Computed values

| crystal | case | theory | remark | result |
|---|---|---|---|---|
| gas-phase protolysis SiH3N(CH3)2 + CH3OH → SiH2(N(CH3)2)(OCH3) + H2 | - | r2SCAN-D4//ωB97X-D3(BJ) | the same calculation in ωB97M-V missed its lab check on activation energies | ΔH‡(298 K) relative to separated reactants on the singlet surface 94.6 kJ/mol |
| homogeneous gas-phase protolytic reaction between ZrCl4 and HI producing ZrCl3I and HCl | - | PBE0-D3(BJ)//ωB97X-D3(BJ) | the same calculation in ωB97M-V missed its lab check on activation energies | ΔH‡(298 K) relative to separated reactants on the singlet surface 19.9 kJ/mol |
| gas-phase reaction GaMe2(tBu) → GaHMe2 + Me2C=CH2 | - | ωB97M-V//PBE0-D3(BJ) | this method missed its lab check | enthalpy of activation, ΔH‡, at T = 298 K for one step 149.9 kJ/mol; single-step barrier height in Gibbs free energy at 298 K and 1 bar 159 kJ/mol; single-step barrier height in Gibbs free energy at 500 K and 1 bar 164 kJ/mol; single-step barrier height in Gibbs free energy at 700 K and 1 bar 168 kJ/mol |
| gas-phase reaction MoOCl4 + Si(OH)(OSiH3)3 → Mo(OSi(OSiH3)3)(OH)Cl4 | second reactant: a molecular model of a lone silanol; surface modeled: silica | PBE0-D3(BJ)//ωB97X-D3(BJ) (ωB97X-V for some structures) | not checked against measurements | ΔH‡(298 K) relative to separated reactants on the singlet surface 78.0 kJ/mol |
| gas-phase reaction Al(acac)(CH3)2 → Al(CH3C(O)CHC(CH2)O)(CH3) + CH4 | acac: acetylacetonate | RPBE//PBE0-D3(BJ) | the same calculation in ωB97M-V missed its lab check on main-group barriers | ΔH‡ at 298 K for one step 216.3 kJ/mol |
| gas-phase reaction Bi(NEt2)3 → Bi(NHEt)(NEt2)2 + C2H4 | - | ωB97M-V//PBE0-D3(BJ) | not checked against measurements | enthalpy of activation, ΔH‡, at T = 298 K for one step 252.6 kJ/mol; single-step barrier height in Gibbs free energy at 298 K and 1 bar 256 kJ/mol; single-step barrier height in Gibbs free energy at 500 K and 1 bar 256 kJ/mol; single-step barrier height in Gibbs free energy at 700 K and 1 bar 256 kJ/mol |
| bimolecular gas-phase addition step H2 + MoO2F2 → Mo(OH)2F2 | - | PW6B95-D3(BJ)//ωB97X-D3(BJ) | not checked against measurements | ΔH‡(298 K) relative to separated reactants on the singlet surface 199.3 kJ/mol |
| Ru(C6H6) + NH3 → RuH(C6H6)(NH2) (gas phase, oxidative addition) | - | r2SCAN-D4//ωB97X-D3(BJ) (ωB97X-V for some structures) | the same calculation in ωB97M-V missed its lab check on activation energies | ΔH‡(298 K) relative to separated reactants on the singlet surface -9.4 kJ/mol |